interstitial O in amorphous Ga-Zn oxide (Ga:Zn = 2:1) by HSE06 (remark: a learned potential made the glass; not checked against measurements, and a related check on crystals missed) => σ of ε(0/-2) over sites 0.19 eV, standard deviation over sites of the (0/-2) transition level above the valence band maximum 0.30 eV
interstitial O in amorphous In-Zn oxide (In:Zn = 5:1) by HSE06 (remark: a learned potential made the glass; not checked against measurements, and a related check on crystals missed) => σ of ε(0/-2) over sites 0.14 eV
interstitial H in amorphous In-Sn-Zn oxide (In:Sn:Zn = 1:1:1) by HISS (remark: a learned potential made the glass; not checked against measurements; some of its traps are shallow in r2SCAN, and may ionise in a larger cell) => σ of ε(+1/-1) over sites 0.26 eV, σ of ε(+1/-1) over sites, after any downhill hop at each charge 0.30 eV
chlorine incorporated in place of oxygen in an amorphous In-Zn-O network (In-to-Zn ratio of 1 to 5) by DD-PBE0 (remark: a learned potential made the glass; not checked against measurements; some sites trap no further electrons; some of its traps are shallow in r2SCAN, and may ionise in a larger cell) => σ of ε(+1/-1) over sites 0.50 eV
doubly H-occupied O vacancy in low-density a-InGaZnO4, ρ = 4.75 g cm⁻³ by HISS (remark: a learned potential made the glass; not checked against measurements) => σ of ε(+2/0) over sites 0.19 eV, σ of ε(+2/0) over sites, after any downhill hop at each charge 0.18 eV
interstitial H in amorphous Sn-Zn oxide (Sn:Zn = 2:1) by HISS (remark: a learned potential made the glass; not checked against measurements) => intersite standard deviation of the (+1/-1) level position (hydride centres only in the -1 state) 0.24 eV
interstitial H in amorphous In-Sn-Zn oxide (In:Sn:Zn = 3:1:2) by HISS (remark: a learned potential made the glass; not checked against measurements) => intersite standard deviation of the (+1/-1) level position (hydride centres only in the -1 state) 0.22 eV
interstitial H in amorphous In-Sc oxide (In:Sc = 5:1) by DD-PBE0 (remark: a learned potential made the glass; not checked against measurements; some of its traps are shallow in r2SCAN, and may ionise in a larger cell) => σ of ε(+1/-1) over sites 0.25 eV, σ of ε(+1/-1) over sites, after any downhill hop at each charge 0.28 eV